Calculated properties

r2SCAN meta-GGA predicts that an ordered alloy with B on 1 of 16 Ge sites in Ge (Fd-3m) (neutral Ge15B cell of symmetry F-43m, in shear on (111) along [11-2], other stresses relaxed) has a strain normal to the shear plane at 21% shear strain of 0.2 %, a strain normal to the shear plane at 24.5% shear strain of 0.2 %, a strain normal to the shear plane at 26% shear strain of 0.2 %, a strain normal to the shear plane at 28% shear strain of 0.2 %, a strain normal to the shear plane at 31.5% shear strain of 0.0 % and a strain normal to the shear plane at 35% shear strain of 0.1 %.